First-principles data

At the ωB97M-V//r2SCAN+rVV10 level, the reaction SiCl2(g) + Cl* → SiCl3* (insertion in a surface bond) at a surface Ge atom next to Ge on (2×1) phase of Cl-covered Si(001) (A = 2.36 nm² per surface cell) (remark: not checked against measurements) shows a surface reaction barrier from the adsorbed reactant, E_act of 0.38 eV, a TS energy vs. separated reactants of 0.04 eV, a reverse activation energy of 1.95 eV and an overall activation energy, largest rise from any state to a later one of 0.38 eV.
According to r2SCAN+rVV10, the etch step (*O)SiF3 + HF(g) + H2O(g) → *OH + H2O(g) + SiF4(g) (HF breaking the last Si-O back bond, with H2O as the proton's relay; once the site has reacted with 2 HF) on OH-covered amorphous SiO2 (4.1 nm⁻²) (Si site, starting bonds (Å): F 1.57, F 1.57, F 1.57, O 1.59, cell 1.45 nm²) (remark: this method missed its lab check on barriers; one patch of a glass that a learned potential made; one site of one small amorphous model; the surface is metastable, as it has a lower form) has a forward activation barrier starting from the adsorbed reactant of 0.55 eV, an ETS relative to the separated reactants of -1.00 eV, an activation energy of the reverse reaction, measured from an intermediate of 0.19 eV and a max_(i<j) (Ej − Ei) along the reaction path, including desorption of 1.48 eV.
At the ωB97M-V//r2SCAN+rVV10 level, the reaction O-H* + GaMe3 → O-GaMe2* + CH4 (first ligand exchange) on OH/H-terminated Si(100)-(2×1), one of each per dimer, with all OH groups on the same side of the dimer row (A = 1.18 nm² per surface cell) (remark: r2SCAN+rVV10 missed its lab check on barriers) shows a surface reaction barrier from the adsorbed reactant, E_act of 1.09 eV, a TS energy vs. separated reactants of 0.15 eV and a barrier for the back reaction of the adsorbed products of 1.68 eV.
At the HSE06-D3(BJ)//r2SCAN+rVV10 level, the reaction H* + H* → H2(g) (recombinative desorption) at the two atoms of one dimer (Si-H and Si-H) on Si(001)-(2×1)-H surface in which the nearest equivalent top-layer site not bonded to the reaction site holds one Sn atom (A = 2.36 nm² per surface cell) (remark: r2SCAN+rVV10 missed its lab check on barriers) shows a forward reaction barrier, Ea,fwd of 2.64 eV and a barrier for the back reaction of the adsorbed products of 0.54 eV.
At the optB88-vdW//r2SCAN+rVV10 level, the reaction Mo(cht)(CO)3 → Mo(cht)(CO)2* + CO (Mo(cht)(CO)3 = tricarbonyl(cycloheptatriene)molybdenum) on β-Si3N4(0001) with surface group densities of 6.0 nm⁻² (OH) and 6.0 nm⁻² (NH) (A = 1.50 nm² per cell) (remark: r2SCAN+rVV10 missed its lab check on barriers; a higher saddle may lie on the way; the slab has a lower form) shows an ETS − EIS, with the adsorbed state as initial state (IS) of 1.48 eV and an apparent activation energy relative to the separated reactants of 0.58 eV.
At the rev-vdW-DF2//r2SCAN+rVV10 level, the ligand transfer O* + SOCl2 → O-SOCl* + Cl*, which hands Cl to a top Hf atom (originally bonded to 6 O) on clean m-HfO2(-111) (surface area of 1.31 nm² per cell) (remark: not checked against measurements; a higher saddle may lie on the way; the ligand ends on another atom; the saddle covers only a later part of the step) shows a forward activation barrier starting from the adsorbed reactant of 0.09 eV, an ETS relative to the separated reactants of -0.94 eV and an overall energy barrier (largest energy rise from any state to any later state) of 0.09 eV.
At the rev-vdW-DF2//r2SCAN+rVV10 level, the reaction B(CH3)3(g) → B(CH3)2* + CH3* (dissociative adsorption) at two neighbouring top atoms (bare Si and bare Si) on otherwise H-covered 4H-SiC(0001) (0.98 nm² cell) (remark: r2SCAN+rVV10 missed its lab check on barriers; a spin crossing wasn't calculated) shows a surface reaction barrier from the adsorbed reactant, E_act of 0.13 eV, a reverse activation energy of 1.82 eV and an overall activation energy, largest rise from any state to a later one of 0.13 eV.
At the r2SCAN+rVV10 level, the etch step *AlH + *H → AlH2(g) (the Al is an adatom, and takes H from the terrace) on Al(111) with 8.2 H per nm² on its terrace (1.10 nm² cell) (remark: not checked against measurements) shows a ΔE‡ of 0.28 eV and an ETS − E_products(ads) of 0.63 eV.
At the HSE06-D3(BJ)//r2SCAN+rVV10 level, the reaction O-H* + SiH3Cl → O-SiH3* + HCl on amorphous Al2O3 with 7.2×10¹⁴ OH/cm² (A = 1.11 nm² per cell) (remark: r2SCAN+rVV10 missed its lab check on barriers; a higher saddle may lie on the way; includes a surface proton's move; one patch of a glass that a learned potential made; other bonds change too; the saddle may be that of another motion; the slab has a lower form) shows an ETS − EIS, with the adsorbed state as initial state (IS) of 0.71 eV.
According to optB88-vdW//r2SCAN+rVV10, the reaction MoCl5 → MoCl4* + Cl* at a full inhibitor layer of butylphosphonic acid (bound by BuPO3H2 → PC4H10O3* + ½ H2; 5.4 per nm²) on bare tungsten(110) (A = 1.48 nm² per cell) (remark: not checked against measurements; an unconfirmed saddle; the adsorbed precursor is ionized, so this holds only at about one per cell) has an ETS − EIS, with the adsorbed state as initial state (IS) of 1.14 eV.
According to rev-vdW-DF2//r2SCAN+rVV10, the reaction Al (adatom) + Si (top layer) → Al (top layer) + Si (adatom) (an adatom's exchange into the top layer) on clean Si0.5Ge0.5(001)-2×1, strained to the lattice of Si (−2.0%) (2.36 nm² cell) (remark: not checked against measurements; one random arrangement of the alloy) has a forward reaction barrier, Ea,fwd of 1.10 eV and an activation energy of the reverse reaction starting from an intermediate of 0.58 eV.
According to r2SCAN+rVV10, the reaction O-H* + HfCp(OMe)3 → O-Hf(OMe)3* + CpH (HfCp(OMe)3 = (cyclopentadienyl)trimethoxohafnium) on amorphous TiO2 with 4.1 OH per nm² (1.46 nm² cell) (remark: this method missed its lab check on barriers; a higher saddle may lie on the way; one patch of a glass that a learned potential made) has an ETS − EIS, with the adsorbed state as initial state (IS) of 1.13 eV and an apparent activation energy relative to the separated reactants of -1.26 eV.
According to rev-vdW-DF2//r2SCAN+rVV10, the reaction BuCHCH2 → C6H11* + H* (by C-H scission, with the H going to the surface's N; BuCHCH2 = 1-hexene) on bare (100) face of TiN (A = 1.16 nm² per cell) (remark: r2SCAN+rVV10 missed its lab check on barriers; crowded by its periodic images) has an ETS − EIS, with the adsorbed state as initial state (IS) of 1.15 eV.
According to rev-vdW-DF2//r2SCAN+rVV10, the reaction O-H* + Hf(NMe2)4 → O-Hf(NMe2)3* + HNMe2 (first ligand exchange) on monoclinic ZrO2(-111) ALD starting surface with 4.5 bridging hydroxyls (OH) per nm² (A = 1.33 nm² per surface cell) (remark: r2SCAN+rVV10 missed its lab check on barriers) has a surface reaction barrier from the adsorbed reactant, E_act of 0.27 eV, a TS energy vs. separated reactants of -2.08 eV, a barrier for the back reaction of the adsorbed products of 0.71 eV and a ΔE‡_overall, largest rise from any state to a subsequent one, desorption step included of 0.47 eV.
According to ωB97M-V//r2SCAN+rVV10, the reaction O-H* + HfCl4 → O-HfCl3* + HCl (first ligand exchange) on OH/H-terminated Ge(100)-(2×1), one of each per dimer, with all OH groups on the same side of the dimer row (A = 1.28 nm² per surface cell) (remark: r2SCAN+rVV10 missed its lab check on barriers) has a surface reaction barrier from the adsorbed reactant, E_act of 0.97 eV, a TS energy vs. separated reactants of -0.90 eV, a barrier for the back reaction of the adsorbed products of 0.07 eV and a ΔE‡_overall, largest rise from any state to a subsequent one, desorption step included of 1.00 eV.
At the ωB97M-V//r2SCAN+rVV10 level, the reaction O-H* + SiH3Cl → O-SiH3* + HCl on amorphous Si2N2O surface model with NH2, OH and NH groups at respective areal densities of 1.7, 3.4 and 3.4 nm⁻² (A = 1.18 nm² per cell) (remark: r2SCAN+rVV10 missed its lab check on barriers; its edge-sharing tetrahedra may be unusually reactive; one patch of a glass that a learned potential made; the slab has a lower form) shows an ETS − EIS, with the adsorbed state as initial state (IS) of 0.68 eV and an apparent activation energy relative to the separated reactants of 0.19 eV.
According to rev-vdW-DF2//r2SCAN+rVV10, the reaction Al(CH3)3(g) + NH2* → NH(Al(CH3)2)* + CH4(g) (exchange with a surface group; the two bonds swap partners) at a surface Ga atom on otherwise unpassivated GaN(10-10) surface (neighbouring N atom carrying H, lateral cell area 1.32 nm²) (remark: not checked against measurements) has a surface reaction barrier from the adsorbed reactant, E_act of 1.71 eV, a TS energy vs. separated reactants of -0.35 eV and a barrier for the back reaction of the adsorbed products of 1.41 eV.
At the r2SCAN+rVV10 level, the reaction O-H* + Sn(iPr)(NMe2)3 → O-Sn(iPr)(NMe2)2* + HNMe2 (first ligand exchange) on hydroxylated wurtzite ZnO(0001) with 5.6 bridging OH/nm² (A = 1.08 nm² per surface cell) (remark: this method missed its lab check on barriers; the polar slab has an unscreened field) shows a surface reaction barrier from the adsorbed reactant, E_act of 0.22 eV, a TS energy vs. separated reactants of -2.02 eV, a barrier for the back reaction of the adsorbed products of 0.43 eV and a ΔE‡_overall, largest rise from any state to a subsequent one, desorption step included of 0.75 eV.